Calculated properties

Crystal, Space group, System, Functional, Remark, Surface energy per unit area [J m⁻²]
ordered Sc0.5Ga0.25Al0.25N, P4/mmm, "(1 1 0) slab, d_slab = 6.5 Å", DFT (PBEsol), -, 1.12
TiAl, P-6m2, "(11-20) surface, 4.3 Å film", EAM (force field), -, 1.35
ordered Ta0.5Nb0.5C, P4/mmm, "(1 1 0) slab, d_slab = 11.1 Å", DFT-LDA, doubtful: it includes the strain energy of another functional's geometry, 2.04
wurtzite CdTe, P6_3mc, "(10-10) slab, d_slab = 12.1 Å", BLYP, doubtful: it includes the strain energy of another functional's geometry, 0.11